LAK on r2SCAN geometries run on non-crystalline In–Ga–Zn oxide with [In]:[Ga]:[Zn] = 10:1:1, O atom (bonded to 3 In and 1 Zn; 3.42 Å from the defect) at an O vacancy (charge 0; the missing O was bonded to 3 In; nearest metals In at 2.1 Å, In at 2.2 Å, In at 2.8 Å, In at 3.6 Å and In at 3.6 Å) (remark: such values missed their lab check; a learned potential made the glass; it may ionize in a larger cell; includes a lasting rearrangement of the glass) finished: C_Q(¹⁷O) = 2.63 MHz
rev-vdW-DF2 run on Al(CH3)2Cl on Al/Rh-terminated RhAl(110) with 3.0 preadsorbed CH2CHCH2 per nm², 1.01 nm² cell finished: net charge of the adsorbed species by Bader analysis = -0.03 e, adsorbate-induced work function change = 0.50 eV, wavenumber of the stiffest harmonic adsorbate mode = 3007 cm-1